First-principles data

According to rVV10, trigonal Li2H6PtO6 (space group P-3, #147) (-0.75% biaxial strain parallel to (0001)) has a mean atomic volume of 7.5 Å^3/atom.